[ωB97M-V//ωB97X-D3(BJ)] gas-phase dissociative ionization e⁻ + NEtMe2 → NMe2 + C2H5⁺ + 2 e⁻, parent molecule: ethyldimethylamine: thermochemical threshold Eth(0 K) = 11.25 eV
[DFT-r2SCAN] wurtzite gallium mononitride, Zn_Ga–B_Ga, charge -1, C1 symmetry, local vibrational mode: the highest of 8: harmonic vibrational frequency = 796 cm-1, harmonic vibrational frequency with the defect's ¹¹B replaced by ¹⁰B = 817 cm-1, harmonic vibrational frequency with one ¹⁴N atom 1.60 Å from the defect's B replaced by ¹⁵N = 793 cm-1
[DD-PBE0 on r²SCAN geometries] additional Mg atom in F-doped silica glass (SiOF) with 7% F, +2 charge state, average over supercells (remark: not checked against measurements; the glass is a bond-switching model): diffusion barrier for 10 Å of travel starting at the global-minimum site = 1.31 eV
[r²SCAN+rVV10] amorphous SiO2 with 4.1 OH per nm², reaction O-H* + Mo(NtBu)2(NMe2)2 → O-Mo(NtBu)2(NMe2)* + HNMe2 (Mo(NtBu)2(NMe2)2 = bis(tert-butylimido)bis(dimethylamido)molybdenum) at a full inhibitor layer of (dimethylamino)trimethylsilane (bound by SiMe3(NMe2) + H* → SiC3H9* + C2H7N; 2.8 per nm²), 1.45 nm² cell (remark: one patch of a glass that a learned potential made; the slab has a lower form): QTAIM charge of the reacting O atom at the transition state = -1.57 e, QTAIM charge of the reacting H atom at the transition state = 0.47 e, QTAIM charge of the reacting Mo atom at the transition state = 2.26 e, QTAIM charge of the reacting N atom at the transition state = -1.15 e
[PBEsol on HSE06 geometries] 4H-carborundum, point defect W_i, 4H polytype, charge +1, spin 1/2, about C3v symmetry, nucleus: W with 6 C at 2.19 to 2.31 Å and 6 Si at 2.21 to 2.55 Å, part of the defect and with the most spin: N↑ − N↓ in the atom's Voronoi cell = 0.450 electrons
[DD-PBE0] fluorine-on-oxygen substitutional defect in InGaZnO4 (amorphous, low density, 5.24 g/cm³), O site, d(O–Ga) = 1.86, 1.90 Å and d(O–Zn) = 2.03, 2.27 Å in the defect-free cell, EF = E_CBM, chemical potentials from ½F2 and ½O2 (remark: a learned potential made the glass; not checked against measurements; one site in one model; the ion has left its site, so it's more like an interstitial near a neutral vacancy): defect formation energy, q = -1 = 0.14 eV
[PBE0-D3(BJ)] gaseous La(iPrCp)3: dipole moment μ = 1.25 D, energy of the highest occupied molecular orbital = -5.75 eV, calculated E_LUMO − E_HOMO = 4.95 eV, ZPE = 1322.6 kJ/mol, standard-state entropy at 298 K = 730 J/(mol K), harmonic wavenumber of the strongest infrared band = 779 cm-1
[rev-vdW-DF2//r²SCAN+rVV10] fluorinated m-HfO2(-111) with 18.3 F/nm², reaction Hf(dmae)2* + 2 F* → Hf vacancy + HfF2(dmae)2(g) (dmae = 2-dimethylaminoethoxide) at a top Hf atom (originally bonded to already come out onto the surface, 6.3 Å from its site, and has 6 F), 1.31 nm² supercell with the surface rebuilt (remark: not checked against measurements; includes a rearrangement of the surface; the last uptake includes an O atom's return to its site; the surface has many rebuilt forms, and lower ones may exist; the surface is metastable, as it has a lower form): desorption energy of the etching product = 3.32 eV
[r²SCAN ΔSCF on r²SCAN+rVV10 geometries] bare GeO2 rutile (110) surface, surface O atom (bonded to 2 Ge; level with the surface's top heavy atom; one of 6 alike) (remark: its lab check passed, but had no case like this): O 1s ionization potential (IP, relative to vacuum, aligned to one experimental line) = 536.50 eV, O 1s CLS relative to the substrate component = -1.50 eV, initial-state contribution to the O 1s core-level shift relative to the substrate peak = -1.75 eV, screening component of the substrate-referenced oxygen 1s binding-energy shift = 0.25 eV
[B2GP-PLYP-D3(BJ)//ωB97X-D3(BJ)] gaseous TiCp2Me2, name: bis(cyclopentadienyl)dimethyltitanium (remark: not checked against measurements): VIE = 8.24 eV, adiabatic ionization potential = 7.51 eV, VEA = 0.07 eV, adiabatic electron affinity Eea = 0.44 eV, E(neutral) − E(anion) at the anion's equilibrium geometry = 0.46 eV
[RPBE + transition-state theory with r²SCAN vibrations] the Al adatom on Al-terminated D022 Al3Nb(110), ideal cut, lowest-energy termination (remark: the same calculation in r2SCAN missed its lab check on pure metals' adatoms): log10 of the [-110]-direction defect diffusion coefficient in cm²/s at 300 °C = -8.5, decimal logarithm of the thickness-weighted surface mass diffusivity δD in cm³/s at 100 °C, [-110] direction, in the stoichiometric crystal = -27.3, decimal logarithm of the thickness-weighted surface mass diffusivity δD in cm³/s at 300 °C, [-110] direction, in the stoichiometric crystal = -20.7, decimal logarithm of the thickness-weighted surface mass diffusivity δD in cm³/s at 400 °C, [-110] direction, in the stoichiometric crystal = -18.8
[RPBE] copper dialuminide (CuAl2) (I4/mcm), point defect Ni_Cu (remark: not checked against measurements): ΔEf relative to the most stable Ni site (Cu-rich limit set by E_f = 0 for a native defect) = 0.00 eV, ΔEf relative to the most stable Ni site (Al-rich limit set by E_f = 0 for a native defect) = 0.00 eV, ΔEf relative to the most stable Ni site (midpoint chemical potentials) = 0.00 eV
[optB88-vdW//rev-vdW-DF2] the reaction Ir(MeCp)(cod)* → Ir(cyclo[C(CH2)CHCHCHCH])(cod)* + H* on Ir(211), cod: 1,5-cyclooctadiene (remark: the same calculation in rev-vdW-DF2 missed its lab check): reaction barrier measured from the adsorbed reactant = 0.66 eV, ETS relative to the gas-phase reactant = -3.58 eV
[r²SCAN+rVV10] 180° domain wall on the (100) plane of Pca2_1 ZrO2, unflipped tetragonal pattern, half-cell-shifted polar layers, under +1.5% (a) and 0% (b) strain orthogonal to the polar axis: mean Zr bond length inside a domain = 2.168 angstrom, average length of the bonds formed by Zr at the domain boundary = 2.179 angstrom
[PBEsol ΔSCF on r²SCAN+rVV10 geometries] Si3N4 (amorphous, 4.3 NH2 + 4.3 NH per nm²), surface N atom (bonded to 2 H and Si, and to Mg of the adsorbate; 0.8 Å below the adsorbate-free surface's top heavy atom; one of 2 alike) beside intact adsorbed MgCp2, areal coverage of 0.86 per square nanometer (remark: its lab check passed, but had no case like this; one small patch, and a learned potential made the glass; the surface is metastable, as it has a lower form; partly dissociated, with a bond stretched by over 18%): N 1s core-electron binding energy (CEBE) from the adsorbate-free substrate's vacuum level on a scale anchored to one measured line = 402.58 eV, N 1s CLS relative to the substrate component = 1.41 eV
[transition-state theory on rev-vdW-DF2//r²SCAN+rVV10] amorphous Al2O3 with 7.2 OH per nm², reaction [C6H6N]* + Mo(C6H6)2 → [C6H6N]Mo(C6H6)* + C6H6 at a full inhibitor layer of aniline (bound by aniline + OH* → C6H6N* + H2O; 4.5 per nm²), less one molecule per cell,, 1.11 nm² cell, gas at 10 Pa (remark: not checked against measurements; a structure isn't fully relaxed; from a constrained structure, not a true saddle; one patch of a glass that a learned potential made; the slab has a lower form; the true top may be higher; with estimated vibrations): log10(net TOF / s⁻¹) at 150 °C, without competing reactions = -22.8, log10(net TOF / s⁻¹) at 250 °C, without competing reactions = -18.3, log10(net TOF / s⁻¹) at 350 °C, without competing reactions = -15.2
[HSE06 on r²SCAN geometries] amorphous oxide of In and Zn in the atomic ratio 1:1, Zn atom (bonded to 4 O; to 5 O without the defect; 3.07 Å from the defect) at an O vacancy (charge +2; the missing O was bonded to 1 In and 3 Zn; nearest metals Zn at 1.9 Å, In at 2.1 Å, Zn at 2.2 Å, Zn at 3.1 Å and Zn at 3.2 Å) (remark: such values missed their lab check; a learned potential made the glass): ⁶⁷Zn quadrupole coupling constant (C_Q) = -38.0 MHz
[r²SCAN+rVV10] Fe in place of Ti paired with a vacancy of O at the head-to-tail 90° domain wall on (101) in tetragonal PbTiO3, charge +1, defect at (0.5, 0.5, 0.5) and (0, 0.5, 0.5) of the non-polar parent's cell, one defect per 89 Å² of wall (remark: not checked against measurements; the periodic cell distorts the wall's potential step; uncorrected for its images' field, which can attract the wall; a lower bound): overall activation energy for the domain wall to cross the defect, easier direction = 0.163 eV, overall DW propagation barrier across the defect site (harder direction) = 0.302 eV
[RPBE//r²SCAN+rVV10] Si(111):H (one H per top-layer Si), reaction Si-H* + ZrCl4 → Si-ZrCl3* + HCl (ligand exchange on a hydrogen-ended surface), slab area 1.15 nm² per cell (remark: not checked against measurements): E_ads before reaction (negative = bound) = 0.30 eV, energy of reaction ΔEr (reactants and products both separated) = 1.88 eV, energy of the adsorbed products relative to the separated reactants, prior to desorption = 2.20 eV, gaseous product desorption energy = -0.33 eV
[ωB97M-V/C-PCM//B3LYP-D4] the aqueous cleavage of the Si-O bond of Si(OH)2-O in the ring Si(OH)2O(SiH2O)3 (a cluster model of SiO2) by water, 3 further explicit waters, in pure water, associative path (remark: this method missed its lab check; the change with temperature is unreliable): common logarithm of the transition-state theory (TST) rate per bond per second in pure water at 80 °C = -3.0, common logarithm of the transition-state theory (TST) rate per bond per second in pure water at 160 °C = -1.9
[LAK + Boltzmann transport with a constant mean free path] Li2AuSn (F-43m), r²SCAN geometry (remark: not checked against measurements): [ρ(B) − ρ(0)]/ρ(0) (orbital, B ⊥ J, mean of three axes, Bλ = 100 T nm) = 0.65 %, [ρ(B) − ρ(0)]/ρ(0) (orbital, B ⊥ J, mean of three axes, Bλ = 1000 T nm) = 22 %, ordinary (orbital) longitudinal magnetoresistance averaged over three axes at a field–mean-free-path product of 100 T nm = 0.65 %, ordinary (orbital) longitudinal magnetoresistance averaged over three axes at a field–mean-free-path product of 1000 T nm = 18 %
[harmonic transition-state theory on RPBE//rev-vdW-DF2] reaction Ti(N(CH3)2)2(CH3)Cl* → Ti(N(CH3)2)2Cl* + CH3* on Al-terminated γ-TiAl(110): log10 of the rate constant of the forward reaction in s⁻¹ at 200 °C = 9.2, log10 of the rate constant of the forward reaction in s⁻¹ at 300 °C = 10.0, log10 of the rate constant of the forward reaction in s⁻¹ at 400 °C = 10.5, log10 of the site-normalized backward rate constant in s⁻¹ at unit coverages, 300 °C = 3.4
[PBE0-D3(BJ)//ωB97X-D3(BJ)] gas-phase ion-pair formation e⁻ + Mo(SiMe3)F5 → Mo(SiMe3)F4⁺ (rearranged) + F⁻ + e⁻ (remark: not checked against measurements; the neutral has a lower form): thermochemical threshold Eth(0 K) = 7.16 eV
[ωB97M-V//ωB97X-D3(BJ)] gas-phase dissociative electron attachment e⁻ + SnEt3Cl → SnEt3 + Cl⁻ (remark: not checked against measurements): thermochemical threshold Eth(0 K) = 0.72 eV